First-principles data

compound, space group, system, method, remark, result
4H-SiC, P63mc, "Pt on Si's site, on the hexagonal site of Si, net spin 0 μB at charge +2 and 1 μB at charge +1", HSE, such energies were too low in their lab check, "vertical luminescence energy for conduction-band electron capture, initial defect charge +2 2.26 eV; vertical defect-to-conduction-band transition energy, initial charge +1 2.85 eV; vertical optical emission energy, defect to valence band, charge +1 before capture 0.29 eV; vertical photoionisation energy for hole release from charge state +2 0.88 eV"
7-layer stack of H-MoTe2 in AbA BcB CaC AbA BcB CaC AbA stacking, -, "sites lettered from the bottom, anions in capitals", r²SCAN+rVV10, not checked against measurements, wavefunction weight on layer 4 from the bottom at the conduction band edge Ec 7 %; wavefunction weight on layer 5 from the bottom at the conduction band edge Ec 2 %; wavefunction weight on layer 6 from the bottom at the conduction band edge Ec 0.00 %; wavefunction weight on layer 7 from the bottom at the conduction band edge Ec 0.00 %
a-GaZnO (Ga:Zn = 1:5), -, "Zn atom (with a share of the trapped electrons; neighbours O at 1.95 and 2.11 Å; H at 2.01 Å; nearest metal Ga at 2.39 Å; 1.44 Å from the defect) at an O vacancy holding one H (charge -1; as H on metal; the missing O was bonded to 1 Ga and 3 Zn; nearest metals Zn at 1.4 Å, Zn at 1.9 Å, Zn at 2.0 Å, Ga at 2.3 Å and Zn at 3.3 Å)", r²SCAN, "not checked against measurements; a learned potential made the glass; it may ionize in a larger cell; metals trap two of the electrons, and in HSE06 such forms are almost never as stable as charge +1; without the cell's charged background, about 0.2 eV higher per unit of positive charge; with the core hole its sign may differ", initial-state Zn 1s core-level shift (CLS) from the mean Zn binding energy in the defect-free film 0.94 eV; defect-induced initial-state shift in the Zn 1s binding energy of the same atom 0.91 eV
Ru(0001) (clean surface), -, "surface Ru atom (bonded to H and 9 Ru, and to Si of the adsorbate; 0.1 Å above the adsorbate-free surface's top heavy atom) beside intact adsorbed SiH2, coverage 0.99 per nm²", r²SCAN on r²SCAN+rVV10 geometries, "partly dissociated, with a bond stretched by over 18%; at best metastable, as a reacted form is lower", "ground-state Bader charge of Ru -0.10 e; Bader atomic charge q(Ru) in the core-hole final state, hole charge counted -0.38 e"
surface decomposition of Ir(CH2CHCCH2)* to Ir* + CH2CHCCH2* over Ir(111), -, -, rev-vdW-DF2, this method puts whole depositions too far uphill, ΔE_rxn (species adsorbed separately) -0.07 eV
clean Si(001)-2×1, -, "reaction SiHCl3(g) → SiCl3* + H* (dissociative adsorption) at neighbouring atoms of two dimers in one row (bare Ge and bare Ge), 2.36 nm² cell", RPBE//r²SCAN+rVV10, "r2SCAN+rVV10 missed its lab check on barriers; a state with two lone dangling bonds may have a lower, spin-polarized form", "transition-state energy relative to the adsorbed state 0.43 eV; relative energy of the transition state (zero = separated reactants) 0.77 eV; Ea,rev 1.32 eV; overall reaction barrier, maximum energy rise from any state to a subsequent state 0.77 eV"
unsaturated bond on Si coordinated by three O atoms close to where nitrided SiO2 meets the Si(110) surface, -, 6.1 Å into the amorphous SiO2 from interface 1, HSE, one site in one model; one charge is only metastable; a lower electronic state wasn't relaxed; a little of the charge lies in the stack's own bands; has a partly filled orbital; this method missed its lab check, "ε(0/-1) − E_VBM, Si 2.06 eV"
gas-phase electron-impact dissociative ionization C2F3Cl + e⁻ → F⁺ + CF2CCl + 2e⁻, -, parent molecule: chlorotrifluoroethylene, r²SCAN-D4//ωB97X-D3(BJ), -, thermodynamic threshold energy at 0 K 22.43 eV
gas-phase dissociative ionization e⁻ + Si(vinyl)Cl → SiCl + C2H3⁺ + 2 e⁻, -, -, r²SCAN-D4//ωB97X-D3(BJ), not checked against measurements, thermodynamic threshold energy at 0 K 12.11 eV
gas-phase reaction SeHI → Se + HI, -, -, CCSD(T)//PBE0-D3(BJ), not checked against measurements; spin-orbit coupling is treated only roughly, "molar enthalpy of reaction, Δ_rH_m, at 298 K 181.9 kJ/mol"
a 3-layer stack of WSi2N4 in AbBcBbA CaAbAaC AcCbCcA stacking, -, "sites lettered from the bottom, anions in capitals", r²SCAN+rVV10, not checked against measurements, mean electrostatic potential at the atomic positions in layer 2 referenced to that in layer 1 (bottom layer counted first) -124.2 mV; number of electrons transferred per unit area from layer 1 to layer 2 above it 2.70 ×10¹² cm⁻²; mean electrostatic potential at the atomic positions in layer 3 referenced to that in layer 2 (bottom layer counted first) -5.2 mV; number of electrons transferred per unit area from layer 2 to layer 3 above it 0.00 ×10¹² cm⁻²
wurtzite AlN with Ca on 12.5% of the cation sites and Ti on 12.5% of the cation sites, -, "stress-free, one quasi-random Al36Ca6Ti6N48 cell, uniform polarization reversal through the layered hexagonal structure", r²SCAN+rVV10, this method missed its lab check; real films switch at far lower fields, "intrinsic coercive field from the maximum slope of the switching path, forward 22.5 MV/cm; Ec,int from the path's maximum slope, backward direction 20.2 MV/cm"
monoclinic (P21/c) HfO2 with Y on 3.12% of the cation sites and Nb on 3.12% of the cation sites, -, "stress-free, one quasi-random Hf30YNbO64 cell", r²SCAN, not checked against measurements, energy above the polar orthorhombic phase (Pca2_1) -57.5 meV per formula unit
180° domain wall on (010) in polar orthorhombic (Pca21) HfO2, -, "with the tetragonal pattern reversed and the polar layers shifted by half a cell, strained across the polar axis by 0% along a and +1.5% along b", GGA-PBEsol, not checked against measurements; the cell's two walls differ; a lower form on the path isn't counted, domain-wall energy 387.4 mJ/m²
InGaZnO4 (R3m) with Nb on 25% of the Zn sites (3.1×10²¹ cm⁻³), -, "crystal with Ga and Zn in separate layers, periodic array of neutral dopants, at the undoped r2SCAN lattice, no spin-orbit coupling", LAK on r²SCAN geometries, not checked against measurements, Fermi level position above the conduction band edge of the undoped host in the rigid-band approximation (RBA) at the same electron count 1.952 eV; rigid-band density of states at the Fermi level of the undoped host at the same electron concentration 3.4e+21 per eV per cm³
"N–S pair (neutral atoms, isolated)", -, "lowest electronic state found, classical scattering by the repulsive part of the potential, by centre-of-mass energy", scalar-relativistic r²SCAN, not checked against measurements, elastic momentum-transfer cross section Qm at 100 eV 2.00 Å²; elastic momentum-transfer cross section Qm at 300 eV 1.09 Å²; elastic momentum-transfer cross section Qm at 1000 eV 0.446 Å²; elastic momentum-transfer cross section Qm at 3000 eV 0.174 Å²
gaseous benzaldehyde, -, "C atom (bonded to H and 2 C; C-C 1.39 Å), isolated molecule", r²SCAN on r²SCAN+rVV10 geometries, -, "ground-state Bader charge of C 0.00 e; Bader atomic charge q(C) in the core-hole final state, hole charge counted -1.24 e"
Cl-covered Si(001)-2×1, -, "reaction BH3(g) + Cl* → BH2* + HCl(g) (exchange with a surface group; the two bonds swap partners) at a surface Si atom, 2.36 nm² cell", transition-state theory on RPBE//r²SCAN+rVV10, not checked against measurements, log10 of the number of barrier crossings per second per free site from the gas at 1 Torr and 400 °C -13.7; log10 of the number of barrier crossings per second per free site from the gas at 1 Torr and 600 °C -9.9; log10 of the number of barrier crossings per second per free site from the gas at 1 Torr and 800 °C -7.4; log10 of the number of barrier crossings per second per free site from the gas at 1 Torr and 1000 °C -5.7
ZnO, -, "In_Zn–V_Zn pair, charge 0, spin 1/2, about C1 symmetry, nucleus: Zn with 4 O at 1.92 to 2.01 Å, 2.01 Å from the atom with the most spin", r²SCAN on HSE06 geometries, the isotropic part lacks core polarization, a_iso(⁶⁷Zn) -17.7 MHz; ⁶⁷Zn anisotropic hyperfine constant b (A∥ = a + 2b) 2.77 MHz
reaction AsO2Cl(g) → AsOCl(g) + O(g), -, -, B2GP-PLYP-D3(BJ)//ωB97X-D3(BJ), not checked against measurements, bond dissociation energy D_0 2.76 eV
gas-phase dissociative ionization e⁻ + Hdmae → dmae⁺ (rearranged) + H + 2 e⁻, -, "parent molecule: 2-dimethylaminoethanol, dmae: 2-dimethylaminoethoxyl radical", r²SCAN-D4//ωB97X-D3(BJ), -, thermodynamic threshold energy at 0 K 9.24 eV
N2H4 adsorbed on Mo(110) with a precoverage of 2.9 (CH3)3CN nm⁻², -, 1.75 nm² cell, RPBE//rev-vdW-DF2, the same calculation in rev-vdW-DF2 missed its lab check on clean surfaces; the clean surface's cell may differ in width, change in adsorption energy relative to the clean surface (positive = weaker binding) 1.22 eV
"F_i defect in amorphous In-Ga oxide, cation ratio In:Ga = 2:1", -, "at a site where it rests at charge -1 as a fluoride ion, with F bonded to In at 2.21 Å, In at 2.22 Å, In at 2.65 Å, Fermi level at the conduction band minimum, against ½F2", HSE06 (relaxed in HSE06), a learned potential made the glass; not checked against measurements; one site in one model; includes a lasting rearrangement of the glass, formation energy in charge state -1 -3.17 eV
a-Al2O3 with a surface OH coverage of 7.2 per nm², -, "reaction AlMe3 → AlMe2* + Me* (AlMe3 = trimethylaluminium) at a full inhibitor layer of bis(dimethylamino)dimethylsilane (bound by SiMe2(NMe2)2 + H* → SiC4H12N* + C2H7N; 1.8 per nm²), less one molecule per cell,, 1.11 nm² cell", ωB97M-V//r²SCAN+rVV10, not checked against measurements; one patch of a glass that a learned potential made; the slab has a lower form, "ΔETS (vs. separated reactants) -1.51 eV; ΔE‡ (from the adsorbed state) 0.27 eV; TS energy on the inhibited surface relative to that on the uninhibited surface, each at its best site -0.23 eV; reaction energy with the products still adsorbed, referenced to the separated reactants -2.07 eV"